Calculated properties

At the DFT-r2SCAN level, SrPt3In3 (Pmmn, orthorhombic) shows a Bader volume averaged over Sr sites of 18.7 Å^3, a Bader volume averaged over Pt sites of 25.4 Å^3 and a Bader volume averaged over In sites of 19.0 Å^3.
According to DFT-r2SCAN, ZrSi2-type LuGe2 has a Bader volume averaged over Lu sites of 14.8 Å^3 and a Bader volume averaged over Ge sites of 22.5 Å^3.
According to DFT-r2SCAN, LaNiSb (P-6m2) has a Bader volume averaged over La sites of 22.9 Å^3, a Bader volume averaged over Ni sites of 19.1 Å^3 and a Bader volume averaged over Sb sites of 29.7 Å^3.
At the DFT-r2SCAN level, Ru2HfIn (P4/mmm, tetragonal) shows a Bader volume averaged over Ru sites of 19.3 Å^3, a Bader volume averaged over Hf sites of 12.5 Å^3 and a Bader volume averaged over In sites of 15.5 Å^3.
At the DFT-r2SCAN level, Ti3RhC (Imma, orthorhombic) shows a Bader volume averaged over Ti sites of 10.1 Å^3, a Bader volume averaged over Rh sites of 26.5 Å^3 and a Bader volume averaged over C sites of 13.5 Å^3.
According to r2SCAN+rVV10, Tl2SmErSe4 (P2/m, monoclinic) has a Bader volume averaged over Tl sites of 30.5 Å^3, a Bader volume averaged over Sm sites of 18.5 Å^3, a Bader volume averaged over Er sites of 15.8 Å^3 and a Bader volume averaged over Se sites of 33.6 Å^3.
At the r2SCAN+U level, CaFeO3 (P-1, triclinic) shows a Bader volume averaged over Ca sites of 12.6 Å^3, a Bader volume averaged over Fe sites of 7.1 Å^3 and a Bader volume averaged over O sites of 14.8 Å^3.
According to DFT-r2SCAN, CaNi2Cu (R3m, rhombohedral) has a Bader volume averaged over Ca sites of 14.6 Å^3, a Bader volume averaged over Ni sites of 17.8 Å^3 and a Bader volume averaged over Cu sites of 17.4 Å^3.